We ran vdW-DF3-opt1 on AuMgP(11$\bar{2}$0) (space group P3m1) (thickness t = 10.3 Å) and found that its electron affinity is 4.7 eV.